Simulation summary

Compound; Symmetry; Method; Crystal density [g cm⁻³]; Cohesive energy Ec [eV atom⁻¹]
CaYAgS3; R3m; r2SCAN; 3.95; 4.82